Simulation summary

GGA-PBEsol run on MoVN(100) surface (P4/nmm, no. 129), 4.3-Å-thick slab finished: work function = 4.12 eV
r2SCAN+D3(BJ)-ATM run on AlW6Ta (P4/mmm, no. 123), Al-site Si (SiAl), 1 out of 4 finished: density of states within about 0.4 eV of the Fermi level = 0.640 states/eV per atom
GGA-PBEsol run on LiNbO3-type TiMgO3 (R3c, no. 161) finished: energy of formation = -3.00 eV/atom; vs experiment: TiMgO3 (geikielite, R-3): formation enthalpy -375.8 kcal/mol
optPBE-vdW run on TiTe2 (P63mc), neutral H interstitial, 24-atom cell, Te-rich finished: defect formation energy = 0.89 eV
HSE run on B2 WMo finished: bulk modulus = 311 GPa
r²SCAN run on CdBaSeSO8 (P1, no. 1) finished: volume = 14.1 Å³/atom
HSE run on InPd(100) surface (C2/m, no. 12), 17.7-Å-thick slab finished: work function = 4.15 eV
r²SCAN run on Ra2FeTaO6 (Fm-3m), N substituting for O, 1 in 24 (remark: not the ground state) finished: lattice constant a = 8.229 Å, mean distance from the doped site to its 2 nearest neighbours = 2.006 Å, change in volume per atom = 0.140 %
GGA-PBEsol run on PdRh4La6 (I-42m, no. 121), Pd-site Ni (NiPd), 1 out of 4 finished: density of states within about 0.4 eV of the Fermi level = 0.652 states/eV per atom
DFT-LDA run on MgCd2O3 (Cmc21), (100) surface, 15.8 Å film finished: calculated band gap = 0.89 eV
r²SCAN run on VTi2Si2(100) surface (P4/mbm, no. 127), 12.9-Å-thick slab (remark: doubtful) finished: work function = 4.03 eV
r²SCAN run on Ti4Bi2O11 (P-1, no. 2), O-site P (PO) (site 5 of 6), 1 out of 22 finished: net spin moment of the cell = 1 μB, largest spin moment on one atom = 0.203 μB
r²SCAN run on HfZr7N8 (C2/m) finished: density of states within about 0.4 eV of the Fermi level = 0.326 states/eV per atom
HSE run on CdAs2 (I4_122, no. 98), As-site Pd (PdAs), 6.25% Pd substitution finished: calculated widest gap near the Fermi level = 0.653 eV, calculated gap between filled and empty levels = 0.000 eV; vs experiment: undoped CdAs2 (I4122): band gap 1.0 eV (298 K)
DFT-LDA run on CuAl(010) surface (P2_1/m, no. 11), 11.9-Å-thick slab finished: calculated band gap = 0.00 eV; vs experiment: bulk CuAl (C2/m): band gap 0 eV (metallic, no gap)
GGA-PBEsol run on D022 MoNi3 (I4/mmm), (100) surface, 3.5 Å film finished: surface energy = 2.92 J/m2
TM run on MnTiSrBaSe6 (P3m1, no. 156) finished: net moment = 0.28 μB/atom
HSE run on ZnNi2V(110) surface (P4/mmm, no. 123), 3.6-Å-thick slab finished: work function = 4.34 eV
BLYP run on CsMgTlF4 (I4mm), neutral Tl-on-Cs antisite, 35-atom cell finished: calculated widest gap near the Fermi level = 4.408 eV, calculated gap between filled and empty levels = 4.408 eV
r2SCAN+rVV10 run on V2O3F3 (P1) finished: largest spin moment on one atom = 0.503 μB
r²SCAN run on CrSc2C2 (C2/m, no. 12), Cr-site Mn (MnCr), 1 out of 6 finished: substitution energy = -0.02 eV
GGA-PBEsol run on Ni2Pt2Co(11-20) surface (R3m, no. 160), 7.9-Å-thick slab finished: work function = 4.98 eV
SOGGA run on Co4Ni5 (I4/mmm), (100) surface, 11.0 Å film (remark: doubtful: it includes the strain energy of another functional's geometry) finished: surface energy = 2.95 J/m2
DFT-LDA run on IrZr(001) surface (Cmcm, no. 63), 6.5-Å-thick slab finished: work function = 3.89 eV